Simulation summary

Si-doped Σ3 (111)[1-10] symmetric tilt grain boundary of fcc Al, one segregated atom for every 0.83 nm² of boundary by r2SCAN (remark: this method missed its lab check) → segregation energy at the preferred site with respect to the substitutional position in bulk Al (negative = exothermic) -0.04 eV